Calculated properties

Formula, Space group, Functional, Result
AuZnGa4, #16, r2SCAN meta-GGA, ε_2 at 0.5 eV excluding the intraband (Drude) term 196; ε_2 at 0.75 eV excluding the intraband (Drude) term 154; ε_2 at 1 eV excluding the intraband (Drude) term 109; ε_2 at 1.25 eV excluding the intraband (Drude) term 75; ε_2 at 1.5 eV excluding the intraband (Drude) term 52; ε_2 at 2 eV excluding the intraband (Drude) term 29
Mg3Rh2, #139, r2SCAN meta-GGA, ε_2 at 0.5 eV excluding the intraband (Drude) term 30; ε_2 at 0.75 eV excluding the intraband (Drude) term 30; ε_2 at 1 eV excluding the intraband (Drude) term 18; ε_2 at 1.25 eV excluding the intraband (Drude) term 18; ε_2 at 1.5 eV excluding the intraband (Drude) term 21; ε_2 at 2 eV excluding the intraband (Drude) term 12
Co3In2S2, R-3m, r2SCAN meta-GGA, ε_2 at 3 eV excluding the intraband (Drude) term 11; ε_2 at 5 eV excluding the intraband (Drude) term 7.5
SrZn4Si2, #65, r2SCAN meta-GGA, ε_2 at 3 eV excluding the intraband (Drude) term 23; ε_2 at 5 eV excluding the intraband (Drude) term 6.0
YSc2Zn9, #166, r2SCAN meta-GGA, ε_2 at 0.5 eV excluding the intraband (Drude) term 74; ε_2 at 0.75 eV excluding the intraband (Drude) term 44; ε_2 at 1 eV excluding the intraband (Drude) term 27; ε_2 at 1.25 eV excluding the intraband (Drude) term 22; ε_2 at 1.5 eV excluding the intraband (Drude) term 17; ε_2 at 2 eV excluding the intraband (Drude) term 13
MgIn4SnS8, R3m, r2SCAN meta-GGA, ε_2 at 0.5 eV excluding the intraband (Drude) term 0.82; ε_2 at 0.75 eV excluding the intraband (Drude) term 0.59; ε_2 at 1 eV excluding the intraband (Drude) term 0.68; ε_2 at 1.25 eV excluding the intraband (Drude) term 1.3; ε_2 at 1.5 eV excluding the intraband (Drude) term 1.4; ε_2 at 2 eV excluding the intraband (Drude) term 0.91
Hf6PdSe2, P-62m, r2SCAN meta-GGA, ε_2 at 0.5 eV excluding the intraband (Drude) term 72; ε_2 at 0.75 eV excluding the intraband (Drude) term 51; ε_2 at 1 eV excluding the intraband (Drude) term 34; ε_2 at 1.25 eV excluding the intraband (Drude) term 33; ε_2 at 1.5 eV excluding the intraband (Drude) term 34; ε_2 at 2 eV excluding the intraband (Drude) term 22
Sr2Rh4PtB4, Fmmm, r2SCAN meta-GGA, ε_2 at 0.5 eV excluding the intraband (Drude) term 20; ε_2 at 0.75 eV excluding the intraband (Drude) term 27; ε_2 at 1 eV excluding the intraband (Drude) term 23; ε_2 at 1.25 eV excluding the intraband (Drude) term 24; ε_2 at 1.5 eV excluding the intraband (Drude) term 36; ε_2 at 2 eV excluding the intraband (Drude) term 17
Hf2Zr2C3, #12, r2SCAN meta-GGA, ε_2 at 3 eV excluding the intraband (Drude) term 13; ε_2 at 5 eV excluding the intraband (Drude) term 8.4
MgHf2Nb, #123, r2SCAN meta-GGA, ε_2 at 0.5 eV excluding the intraband (Drude) term 54; ε_2 at 0.75 eV excluding the intraband (Drude) term 30; ε_2 at 1 eV excluding the intraband (Drude) term 29; ε_2 at 1.25 eV excluding the intraband (Drude) term 24; ε_2 at 1.5 eV excluding the intraband (Drude) term 23; ε_2 at 2 eV excluding the intraband (Drude) term 17
Y5CoRh4, P4/mmm, r2SCAN meta-GGA, ε_2 at 0.5 eV excluding the intraband (Drude) term 73; ε_2 at 0.75 eV excluding the intraband (Drude) term 50; ε_2 at 1 eV excluding the intraband (Drude) term 34; ε_2 at 1.25 eV excluding the intraband (Drude) term 24; ε_2 at 1.5 eV excluding the intraband (Drude) term 18; ε_2 at 2 eV excluding the intraband (Drude) term 11
Zr2RhPd, #38, r2SCAN meta-GGA, ε_2 at 0.5 eV excluding the intraband (Drude) term 66; ε_2 at 0.75 eV excluding the intraband (Drude) term 45; ε_2 at 1 eV excluding the intraband (Drude) term 32; ε_2 at 1.25 eV excluding the intraband (Drude) term 26; ε_2 at 1.5 eV excluding the intraband (Drude) term 24; ε_2 at 2 eV excluding the intraband (Drude) term 20